Simulation summary

According to r2SCAN meta-GGA, Ga₆NiMg₂ [C2/m, no. 12] has a mean Mg Bader volume of 6.8 Å^3, a mean Ni Bader volume of 17.3 Å^3 and a mean Ga Bader volume of 20.1 Å^3.
At the r2SCAN meta-GGA level, PaCuKS₄ [P2₁/m, no. 11] shows a hyperbolic bandwidth of 0.58 eV and an interband ε2 averaged over 800–2500 nm of 2.2.
According to r2SCAN meta-GGA, Y3AgGa12 [P4/mmm] has an atomic volume of 18.8 Å3/atom.
According to HSE06 hybrid DFT, CrGeWO₆ [P4₂nm, no. 102] has a magnitude of the largest Cr magnetic moment within atomic spheres of 2.44 μB and a magnitude of the largest W magnetic moment within atomic spheres of 0.43 μB.
According to r2SCAN meta-GGA, MnNiAs [P-62m] has a bulk elastic modulus of 118 GPa.
According to r2SCAN+rVV10, C₂₀H₁₆Cl₂N₄O₈Pt [P-1, no. 2] has a formation energy per atom of -0.06 eV/atom.
At the r2SCAN meta-GGA level, Sc4Zn2InGa [R-3m] shows a mean Sc Bader volume of 12.6 Å^3, a mean Zn Bader volume of 23.6 Å^3, a mean In Bader volume of 30.1 Å^3 and a mean Ga Bader volume of 27.9 Å^3.
According to r2SCAN meta-GGA, InAu₂Pd₉ [P4/mmm, no. 123] has a mean Pd Bader volume of 15.5 Å^3, a mean Au Bader volume of 17.3 Å^3 and a mean In Bader volume of 14.2 Å^3.